Calculated properties

Q: What does B3PW91 give for CuGaTe2 (P-4m2)?
A: The computed band gap is 1.02 eV.
Measurements on CuGaTe2 (I-42d) find a band gap of 1.24 eV (300 K, p-type).

Task: estimate the r2SCAN result for trigonal Al₆PAs₅ (P3m1, trigonal).
Answer: volume 22.5 Å³/atom

Task: estimate the PBEsol result for orthorhombic Rh₆Cu₃SnSi₂ (Immm, orthorhombic).
Answer: formation energy -0.50 eV/atom

Task: estimate the HSE06 result for monoclinic Mg₂Pd₃Sn (C2/m, monoclinic).
Answer: computed band gap 0.00 eV